Calculated properties

Q: What does PBEsol give for indium disilicate (space group P21/c)?
A: The lowest ω_opt(Γ) (< 0 if imaginary) is 68.40 cm^-1, the ε_∞ (isotropic average) is 3.544 and the long-wavelength refractive index n_∞ averaged over polarisation directions is 1.883.

Task: estimate the r2SCAN result for TaAu (space group P4/mmm) (3/3 superlattice).
Answer: phonon-limited basal-plane resistivity at room temperature 23.46 μΩ·cm, phonon-limited electrical resistivity ρ_c at room temperature 35.81 μΩ·cm, electron-phonon coupling strength λ 0.367 and electronic MFP λ_e (T = 300 K) 6.399 nm

Q: What does PET-MAD-S 1.6 (machine-learned potential) give for ordered Sn0.5Ge0.5 (space group I212121)?
A: The mean atomic volume is 29.0 A^3/atom.

Task: estimate the PBEsol result for BaSrCa2As2O (space group I4mm).
Answer: formation energy per atom -1.77 eV/atom

Q: What does SOGGA give for TiNbMoSi5 (space group P4/mmm)?
A: The mean atomic volume is 14.1 A^3/atom.

Q: What does r2SCAN give for trigonal barium disilicide (biaxial ε_∥ = -1.5%, (11-20) plane)?
A: The density of states N(E) averaged over approximately E_F ± 0.2 eV is 0.305 states/eV per atom, the direction-averaged ω_p is 3.652 eV, the ΔE vs. the undeformed cell is 4.249 meV/atom and the average in-plane stress (tensile positive) is -1.754 GPa.

Task: estimate the MACE-MPA-0+D3(BJ) (machine-learned potential) result for tin sesquioxide (space group C2/m) (biaxial ε_∥ = +2%, (001) plane).
Answer: ΔE vs. the undeformed cell 3.471 meV/atom and average in-plane stress (tensile positive) 1.742 GPa

Task: estimate the r2SCAN result for Ga3AlNAs3 (space group Pm).
Answer: lowest ω_opt(Γ) (< 0 if imaginary) 57.58 cm^-1

Q: What does optB88-vdW give for HfSeTe (space group P3m1) (remark: without LO-TO splitting)?
A: The ω_max(Γ) is 190 cm^-1.

Q: What does r2SCAN give for Ga2STe2 (space group Cc)?
A: The mean separation ⟨d⟩ between sulfur and its 2 closest neighbors is 2.228 Å.

Q: What does PBEsol give for Ta4WRu3 (space group I4/mmm)?
A: The elastic constant C33 is 403.3 GPa, the elastic constant C44 is 102.0 GPa, the Poisson's ratio (Voigt–Reuss–Hill average) is 0.345, the longitudinal wave velocity of the polycrystalline aggregate is 4.980 km/s, the transverse acoustic velocity v_T in polycrystalline form is 2.424 km/s and the Debye temperature from elastic wave velocities is 323.7 K.

Q: What does r2SCAN give for Ca4BaTe5 (space group I4/mmm)?
A: The electron effective mass m* is 0.38 m₀.

Q: What does PET-OMAD-S+D3(BJ) (machine-learned potential) give for CsRbLi2SnSe4 (space group P2)?
A: The Hill shear modulus is 12.25 GPa, the VRH-averaged elastic modulus E is 30.66 GPa, the Poisson's ratio (Voigt–Reuss–Hill average) is 0.252, the longitudinal wave velocity of the polycrystalline aggregate is 2.863 km/s, the transverse acoustic velocity v_T in polycrystalline form is 1.649 km/s and the Debye temperature from elastic wave velocities is 181.0 K.

Task: estimate the LDA result for MnPt2Ni2 (space group C2/m).
Answer: density of states N(E) averaged over approximately E_F ± 0.4 eV 1.620 states/eV per atom, spin polarisation near the Fermi level -3.36 % and largest atomic spin magnetic moment 2.684 μB

Q: What does WC give for CaGe4O9 (space group C2) (biaxial ε_∥ = +1%, (010) plane)?
A: The calculated band gap is 3.19 eV.

Task: estimate the r2SCAN result for Zr4AuZn3 (space group P4/mmm).
Answer: density of states N(E) averaged over approximately E_F ± 0.2 eV 0.582 states/eV per atom